Substitutional As on the S site (site 1 of 4) in hexagonal zinc indium sulfide (space group P3̄m1, #164) (1 of 24 replaced) was studied in r2SCAN+D3(BJ), where its a-axis lattice constant equals 3.886 Å, its c lattice constant equals 24.65 Å, its mean dopant–neighbour distance over the 3 closest atoms equals 2.597 Å and its change in cell volume per atom equals -0.292 %.
Within HSE06, substitutional Cr on the Al site in delafossite copper aluminum oxide (space group R3̄m, #166) (1 of 16 replaced) is found to have an a-axis lattice constant of 2.863 Å, a c lattice constant of 16.93 Å, a mean dopant–neighbour distance over the 6 closest atoms of 1.973 Å and a change in cell volume per atom of 0.620 %.
Substitutional As on the Pd site (site 2 of 2) in D024 TiPd₃ (space group P6₃/mmc, #194) (1 of 36 replaced) was studied in r2SCAN, where its a-axis lattice constant equals 5.507 Å, its c lattice constant equals 9.036 Å, its mean dopant–neighbour distance over the 12 closest atoms equals 2.777 Å and its change in cell volume per atom equals 0.442 %.
Substitutional Al on the Si site in MoIrSi (space group Pnma, #62) (1 of 8 replaced) was studied in r2SCAN, where its a-axis lattice constant equals 6.297 Å, its cell length b equals 3.813 Å, its c lattice constant equals 7.107 Å, its mean dopant–neighbour distance over the 9 closest atoms equals 2.576 Å and its change in cell volume per atom equals 0.750 %.
Within PBEsol, YInGeS4 (space group P21) is found to have an a-axis lattice constant of 6.408 Å, a cell length b of 6.581 Å and a c lattice constant of 8.316 Å.
Within r2SCAN, Nb substituting for Ba in cubic perovskite BaMoO3 (space group Pm-3m) (1 in 8) (remark: doubtful: the cell's symmetry or starting geometry may have kept it from a lower structure) is found to have an a-axis lattice constant of 4.019 Å, a mean dopant–neighbour distance over the 12 closest atoms of 2.762 Å and a change in cell volume per atom of -1.398 %.
Substitutional P on the S site (site 3 of 4) in Cd₆ZnS₄Se₃ (space group R3m, #160) (1 of 12 replaced) was studied in r2SCAN, where its a-axis lattice constant equals 4.167 Å, its c lattice constant equals 72.51 Å, its mean dopant–neighbour distance over the 4 closest atoms equals 2.502 Å and its change in cell volume per atom equals 0.017 %.
Within r2SCAN, substitutional Bi on the Se site (site 1 of 6) in ordered CdSe₀.₇₅Te₀.₂₅ (space group P3m1, #156) (1 of 18 replaced) is found to have an a-axis lattice constant of 4.422 Å, a c lattice constant of 29.05 Å, a mean dopant–neighbour distance over the 4 closest atoms of 2.853 Å and a change in cell volume per atom of 1.193 %.
Within r2SCAN, Bi substituting for Sn (12-fold site) in Pt5Sn2 (space group P4/mmm) (12.5% Bi) is found to have an a-axis lattice constant of 4.035 Å, a c lattice constant of 7.626 Å, a mean dopant–neighbour distance over the 12 closest atoms of 2.895 Å and a change in cell volume per atom of 1.027 %.
Ga substituting for Nb (next to 3 S and 3 Se) in Nb2Sn2S7Se (space group P3m1) (1 in 6) was studied in r2SCAN+D3(BJ), where its a-axis lattice constant equals 3.569 Å, its c lattice constant equals 23.69 Å, its mean dopant–neighbour distance over the 6 closest atoms equals 2.525 Å and its change in cell volume per atom equals 1.198 %.
Hf substituting for Ta in TaMnPt2 (space group P4/mmm) (1 in 8) was studied in r2SCAN, where its a-axis lattice constant equals 3.908 Å, its c lattice constant equals 3.967 Å, its mean dopant–neighbour distance over the 12 closest atoms equals 2.806 Å and its change in cell volume per atom equals 0.634 %.
L12 PtNi3 (space group Pm-3m) was studied in r2SCAN, where its a-axis lattice constant equals 3.623 Å. As measured, it has a = 3.65 Å (L1_2).
Within r2SCAN, substitutional Al on the Ga site in Y₂Ir₃Ga (space group R3̄m, #166) (1 of 4 replaced) is found to have an a-axis lattice constant of 5.551 Å, a c lattice constant of 12.04 Å, a mean dopant–neighbour distance over the 6 closest atoms of 2.552 Å and a change in cell volume per atom of -0.020 %.
Eu₂Ti₂O₅ (space group P4/mmm, #123) was studied in PBEsol, where its a-axis lattice constant equals 3.901 Å, its c lattice constant equals 7.322 Å, its D_calc equals 7.149 g/cm3, its nearest-neighbor distance averaged over all atoms equals 2.104 Å and its mean separation ⟨d⟩ between europium and its 8 closest neighbors equals 2.668 Å.
Within r2SCAN, substitutional Ba on the La site in Sr₂LaTaO₆ (space group P2₁/c, #14) (1 of 4 replaced) is found to have an a-axis lattice constant of 5.881 Å, a cell length b of 6.134 Å, a c lattice constant of 10.32 Å, a mean dopant–neighbour distance over the 6 closest atoms of 2.576 Å and a change in cell volume per atom of 1.454 %.
Within r2SCAN, substitutional Bi on the Se site in famatinite-type Cu₃AsSe₄ (1 of 16 replaced) is found to have an a-axis lattice constant of 5.587 Å, a c lattice constant of 11.17 Å, a mean dopant–neighbour distance over the 4 closest atoms of 2.667 Å and a change in cell volume per atom of 1.786 %.
Within PBEsol, substitutional Ni on the Co site in TaNbRu₅Co (space group P4/mmm, #123) (1 of 4 replaced) is found to have an a-axis lattice constant of 3.830 Å, a c lattice constant of 7.571 Å, a mean dopant–neighbour distance over the 12 closest atoms of 2.685 Å and a change in cell volume per atom of 0.073 %.
Substitutional Sn on the Si site in Ag₂SiS₃ (space group Cmc2₁, #36) (1 of 6 replaced) was studied in r2SCAN, where its a-axis lattice constant equals 11.68 Å, its cell length b equals 7.050 Å, its c lattice constant equals 6.359 Å, its mean dopant–neighbour distance over the 4 closest atoms equals 2.420 Å and its change in cell volume per atom equals 2.319 %.
Within r2SCAN+D3(BJ), TaPdTe₂ (space group P2₁/c, #14) is found to have an a-axis lattice constant of 8.354 Å, a cell length b of 6.341 Å, a c lattice constant of 8.333 Å, a D_calc of 9.293 g/cm3, a nearest-neighbor distance averaged over all atoms of 2.688 Å and a conventional unit cell angle β of 118.5 degrees.
Within r2SCAN, substitutional Cu on the Cd site in wurtzite cadmium sulfide (space group P6₃mc, #186) (1 of 18 replaced) is found to have an a-axis lattice constant of 4.129 Å, a c lattice constant of 6.746 Å, a mean dopant–neighbour distance over the 4 closest atoms of 2.323 Å and a change in cell volume per atom of -1.948 %.
Within r2SCAN, VZn₂Ga (space group P4/mmm, #123) is found to have an a-axis lattice constant of 3.755 Å and a c lattice constant of 3.884 Å.
Within PBEsol, B substituting for N in TaMoN (space group Cm) (1 in 12) is found to have an a-axis lattice constant of 5.140 Å, a cell length b of 2.962 Å, a c lattice constant of 5.242 Å, a mean dopant–neighbour distance over the 6 closest atoms of 2.165 Å and a change in cell volume per atom of 0.857 %.
Within PBEsol, Pu₂Ni₂In (space group P4/mbm, #127) (remark: not the ground state) is found to have an a-axis lattice constant of 7.092 Å and a c lattice constant of 3.752 Å.
Substitutional I on the S site (site 2 of 6) in ordered Cd₀.₃₇₅Zn₀.₆₂₅S₀.₇₅Te₀.₂₅ (space group P3m1, #156) (1 of 18 replaced) was studied in r2SCAN, where its a-axis lattice constant equals 4.094 Å, its c lattice constant equals 27.02 Å, its mean dopant–neighbour distance over the 4 closest atoms equals 2.996 Å and its change in cell volume per atom equals 2.526 %.
NbMo₃Al₂C₂ (space group P3m1, #156) was studied in r2SCAN, where its a-axis lattice constant equals 3.037 Å and its c lattice constant equals 13.57 Å.
Within r2SCAN, substitutional Mo on the Hf site in ScHfP₂ (space group I4₁/amd, #141) (1 of 8 replaced) is found to have an a-axis lattice constant of 5.236 Å, a c lattice constant of 10.50 Å, a mean dopant–neighbour distance over the 6 closest atoms of 2.580 Å and a change in cell volume per atom of -1.088 %.
Within r2SCAN, Nb₄MoNi (space group P4/mmm, #123) is found to have an a-axis lattice constant of 3.243 Å, a c lattice constant of 9.330 Å, a D_calc of 8.906 g/cm3, a nearest-neighbor distance averaged over all atoms of 2.744 Å and a mean separation ⟨d⟩ between niobium and its 14 closest neighbors of 2.959 Å.
Re substituting for W (6-fold site) in W5Si3 (space group C2/c) (1 in 20) was studied in r2SCAN, where its a-axis lattice constant equals 10.80 Å, its cell length b equals 9.608 Å, its c lattice constant equals 4.939 Å, its mean dopant–neighbour distance over the 6 closest atoms equals 2.533 Å and its change in cell volume per atom equals -0.272 %.
Within r2SCAN, substitutional Sb on the Ti site in A15 Ti₃Ir (space group Pm3̄n, #223) (1 of 24 replaced) is found to have an a-axis lattice constant of 5.009 Å, a mean dopant–neighbour distance over the 14 closest atoms of 2.950 Å and a change in cell volume per atom of 0.766 %.
Within r2SCAN, Au substituting for Cu (site 1 of 2) in PtCu6Zn (space group P-6m2) (1 in 18) is found to have an a-axis lattice constant of 5.197 Å, a c lattice constant of 4.254 Å, a mean dopant–neighbour distance over the 12 closest atoms of 2.657 Å and a change in cell volume per atom of 2.325 %.
Within HSE06, substitutional F on the O site (site 2 of 4) in ZrVO₄ (space group C2/m, #12) (F doping level: 6.25%) is found to have an a-axis lattice constant of 12.74 Å, a cell length b of 3.862 Å, a c lattice constant of 6.715 Å, a ⟨dNN⟩ at the dopant site of 2.008 Å and a change in cell volume per atom of 0.857 %.
MgIn₃Sn₂ (space group Cmmm, #65) was studied in r2SCAN, where its a-axis lattice constant equals 4.430 Å, its cell length b equals 14.38 Å, its c lattice constant equals 4.808 Å, its D_calc equals 6.573 g/cm3, its nearest-neighbor distance averaged over all atoms equals 3.208 Å and its closest atom–atom distance equals 3.202 Å.